compound & theory & theoretical gap of one spin [eV] \\
\hline
cubic Br6IrK2 & HSE06 hybrid DFT & 2.77 \\